Simulation summary

With DFT (r2SCAN), we obtain for a neutral Zn-on-Cd antisite (Zn_Cd) in a sheet of CdSe3Zn2 (36-atom cell, from the pure elements) a formation energy of -0.31 eV.
Calculations on a neutral In-on-Ni antisite (next to 8 In and 3 Ni) in Ni5AgIn9 [P31m] (30-atom cell, from the pure elements) with DFT-LDA (remark: doubtful: it includes the strain energy of another functional's geometry) yield a formation energy of 1.21 eV.
With PET-OMAD-S (machine-learned potential), we obtain for a neutral Sn vacancy (V_Sn) in InSnZr2 [P4/mmm] (32-atom cell, from the pure elements) a formation energy of 2.49 eV.
Calculations on a neutral Ru-on-Ti antisite (Ru_Ti) (site 2 of 2) in Ru4Ti3W [R-3m] (32-atom cell, from the pure elements) with hybrid DFT (HSE06) (remark: doubtful: it includes the strain energy of another functional's geometry) yield a formation energy of 1.62 eV.
Calculations on a neutral Sn-on-As antisite (Sn_As) in AsLiSn [R-3m] (24-atom cell, from the pure elements) with DFT (PBEsol) (remark: doubtful) yield a formation energy of 0.94 eV.
With rVV10, we obtain for a neutral Ir-on-Ru antisite in MgTaRuIr [F-43m] (32-atom cell, from the pure elements) (remark: doubtful: it includes the strain energy of another functional's geometry) a formation energy of -0.05 eV.
With rVV10, we obtain for a neutral Pt-on-Se antisite (Pt_Se) (next to 3 Pt) in Pt2S2Se4Sn [C2/m] (27-atom cell, from the pure elements) a formation energy of 1.19 eV.
With DFT (PBEsol), we obtain for a neutral Ni vacancy (V_Ni) (4-fold site) in B2Ni3Pt2 [C2/m] (35-atom cell, from the pure elements) a formation energy of 1.00 eV.
Calculations on a neutral H interstitial in Zr2MoCu [Fm-3m] (32-atom cell, from the pure elements) with vdW-DF3-opt2 (remark: doubtful: it includes the strain energy of another functional's geometry) yield a formation energy of -0.28 eV.
Calculations on a neutral Pd-on-Cr antisite in CrPd6Sn [P4/mmm] (32-atom cell, from the pure elements) with DFT (r2SCAN) yield a formation energy of 0.43 eV.
With hybrid DFT (HSE06), we obtain for a neutral F vacancy (V_F) (site 4 of 4) in CdF7TlZr [Cmcm] (40-atom cell, from the pure elements) (remark: doubtful: it includes the strain energy of another functional's geometry) a formation energy of 5.40 eV.
With DFT (PBEsol), we obtain for a neutral As-on-P antisite (As_P) (site 3 of 4) in ordered In0.25Ga0.75P0.5As0.5 [R3m] (48-atom cell, from the pure elements) (remark: doubtful: it relaxed to a cell whose proportions differ from the given one's by over 8%) a formation energy of 0.10 eV.
With DFT (PBEsol), we obtain for a neutral Cu interstitial in BaCuAs [P63/mmc] (24-atom cell, from the pure elements) a formation energy of 1.95 eV.
With PET-OMAD-S (machine-learned potential), we obtain for a neutral N vacancy (V_N) (next to 4 Hf and 2 Ti) in ordered Hf1.5Ti0.5N [Amm2] (24-atom cell, from the pure elements) a formation energy of 4.39 eV.
With SG4, we obtain for a neutral Ga vacancy (V_Ga) in GaRu5Zr4 [P4/mmm] (40-atom cell, from the pure elements) (remark: doubtful: it includes the strain energy of another functional's geometry) a formation energy of 3.69 eV.
Calculations on a neutral Te vacancy (site 1 of 7) in CdZn7SeTe7 [Pm] (32-atom cell, from the pure elements) with r²SCAN+SOC (remark: doubtful: it includes the strain energy of another functional's geometry) yield a formation energy of 3.72 eV.
Calculations on a neutral Mo vacancy (V_Mo) (next to 3 Se and 3 Te) in MoSe2TaTe2 [P3m1] (36-atom cell, from the pure elements) with rVV10 yield a formation energy of 3.19 eV.
Calculations on a neutral Bi vacancy (V_Bi) in BiSe2Ti [P-6m2] (36-atom cell, from the pure elements) with DFT-LDA (remark: doubtful: it includes the strain energy of another functional's geometry) yield a formation energy of 0.82 eV.
With PET-OMat-S (machine-learned potential), we obtain for a neutral Ru vacancy (V_Ru) in C2MnRuY [I-4m2] (25-atom cell, from the pure elements) a formation energy of 1.50 eV.
With DFT (PBEsol), we obtain for a neutral Pb-on-Se antisite (Pb_Se) (site 3 of 3) in Pb3Se4Sn [Pmn21] (32-atom cell, from the pure elements) (remark: doubtful) a formation energy of 2.28 eV.
With optPBE-vdW, we obtain for a neutral Ga vacancy (V_Ga) in As5Ga2In4Sb [P2] (24-atom cell, from the pure elements) a formation energy of 2.74 eV.
Calculations on a neutral Al vacancy (V_Al) (4-fold site) in AlGaS3 [P1] (30-atom cell, from the pure elements) with DFT (PBEsol) (remark: doubtful: it relaxed to a cell whose proportions differ from the given one's by over 8%) yield a formation energy of 4.81 eV.
Calculations on a neutral Ba-on-Ca antisite (Ba_Ca) in BaCaSb [P4/nmm] (24-atom cell, from the pure elements) with hybrid DFT (HSE06) (remark: doubtful: it includes the strain energy of another functional's geometry) yield a formation energy of 0.39 eV.
Calculations on a neutral Au-on-Sb antisite (Au_Sb) in AuPd2SbSn [P3m1] (30-atom cell, from the pure elements) with DFT (r2SCAN) yield a formation energy of 0.13 eV.
Calculations on a neutral Al vacancy (site 1 of 2) in Pt2NiCuAl2 [R3m] (24-atom cell, from the pure elements) with DFT (PBEsol) yield a formation energy of 2.92 eV.
Calculations on a neutral Ti-on-La antisite (Ti_La) in LaO5TiY [P1] (32-atom cell, from the pure elements) with GAM (remark: doubtful: it includes the strain energy of another functional's geometry) yield a formation energy of 1.04 eV.
With r²SCAN+SOC, we obtain for a neutral H interstitial in LaFeAl11 [P-1] (26-atom cell, from the pure elements) (remark: doubtful: it includes the strain energy of another functional's geometry) a formation energy of 0.24 eV.
Calculations on neutral B in an interstitial position (B_i) in Cu3IrMg2 [R-3m] (24-atom cell, from the pure elements) with DFT (PBEsol) yield a formation energy of 0.96 eV.
With PET-OMat-S (machine-learned potential), we obtain for neutral C in an interstitial position (C_i) in Fe3Ni5Pt4 [P-4m2] (48-atom cell, from the pure elements) a formation energy of 1.17 eV.
With DFT (r2SCAN), we obtain for a neutral Cu-on-Al antisite in Nb2Cu3Al [P63/mmc] (36-atom cell, from the pure elements) a formation energy of 1.36 eV.
Calculations on a neutral Pt vacancy (V_Pt) in Al6BaPt [P4/mmm] (32-atom cell, from the pure elements) with SCAN (remark: doubtful: it includes the strain energy of another functional's geometry) yield a formation energy of 4.97 eV.
Calculations on a neutral In self-interstitial (In_i) in Hf6In2Pt [P-62m] (27-atom cell, from the pure elements) with hybrid DFT (HSE06) (remark: doubtful: it includes the strain energy of another functional's geometry) yield a formation energy of 3.78 eV.